ScHfZn₂ (Fm3̄m), (1 1 0) surface, film thickness 6.9 Å | r²SCAN | vacuum work function 4.15 eV
YFe₄Ge₂ (P4₂/mnm), (1 0 0) surface, film thickness 10.7 Å | PBEsol | vacuum work function 4.55 eV
TaNi₄Ga (C2/m), (0 1 0) surface, film thickness 7.8 Å | r²SCAN | vacuum work function 4.62 eV
RbMnSe₂ (I4̄m2), (1 0 0) surface, film thickness 3.9 Å | N12 | vacuum work function 4.04 eV
SrMg2Rh (Cmcm), (001) surface, 8.0 Å film | r²SCAN | vacuum work function 3.46 eV
Y4RhNi (C2/c), (110) surface, 12.4 Å film | r2SCAN+rVV10 | vacuum work function 3.36 eV
Au₂Ag₃ (R3̄m), (101̄1) surface, film thickness 9.9 Å | r2SCAN+SOC | vacuum work function 4.56 eV
diiron carbide (Pbcm), (0 1 0) surface, film thickness 4.9 Å | PBEsol | vacuum work function 5.10 eV